DFT results

According to r2SCAN ΔSCF on r2SCAN+rVV10 geometries, a surface Cu atom (bonded to 9 Cu, and to Ga of the adsorbate; level with the adsorbate-free surface's top heavy atom; one of 3 alike) beside reacted GaBr3 (split into BrGa (on Cu) and 2 × Br (on Cu)) on bare Cu(111) (coverage 1.14 per nm²) (remark: its lab check passed, but had no case like this; other products may be lower) has a Cu 2p3/2 BE (vs. E_F, one-point calibration to experiment) of 932.94 eV, a Cu 2p3/2 binding energy shift relative to the substrate peak of 0.14 eV, an initial-state Cu 2p3/2 chemical shift referenced to the substrate signal of 0.13 eV and a final-state relaxation term in BE(Cu 2p3/2) − BE(substrate Cu 2p3/2) of 0.01 eV.